DFT results

Ga5AlP6 (P-4m2, no. 115), Ga-site Si (Si_Ga) (site 3 of 3), sublattice concentration 1/20 by r²SCAN+D3(BJ) (remark: doubtful) => total magnetic moment per cell 0.469 μB, largest local magnetic moment (spin contribution) 0.055 μB